First-principles data

Formula & Space group & Case & Functional & Remark & Result \\
\hline
Al8P5Bi2As & Pm & - & vdW-DF2 & doubtful: it includes the strain energy of another functional's geometry & ΔE_mix vs. Pm Al8P5As3 and Pm Al8P5Bi3 14.66 meV/atom \\
rock-salt TiC & Fm-3m & Ce substituting for Ti, 1 in 16 & PBEsol & - & ΔE_sub 4.41 eV \\
La2Cu2O5 & Pbam & - & LDA+U & - & mean density of states in a window of roughly ±0.4 eV centred on E_F 0.248 states/eV per atom \\
W4Pt5Cu & P4/mmm & - & r2SCAN & - & E_f -0.20 eV atom⁻¹ \\
Sc4Zr5(110) & I4/mmm & 13.5 Å film & r2SCAN+D3(BJ)+SOC & - & calculated bandgap 0.00 eV \\
Ca4S3(10-11) & R-3m & 3.4 Å film & r2SCAN & - & E_surf 0.79 J m-2 \\
L21 Co2FeSi & - & Fe-site Pd, 1 in 8 & PBEsol & - & spin polarization near the Fermi level -56.23 %; largest local spin magnetic moment μ_spin 2.791 μB \\
MgZrNi2Bi2 & I-42d & - & HSE06 & - & calculated bandgap 0.32 eV \\